Simulation summary

TiS (space group P$\bar{6}$m2) / GW (G0W0@PBE) / density of states within about 0.2 eV of the Fermi level 0.136 states/eV per atom